First-principles data

Q: What does r2SCAN+U give for Ca2MnGaO5 (Pnma)?
A: The site moments (Mn) is 3.37 μB.

Q: What does r2SCAN+rVV10 give for triclinic C$_{30}$H$_{22}$Cl$_{4}$CuN$_{8}$O$_{4}$ (P-1)?
A: The site moments (Cu) is 0.59 μB.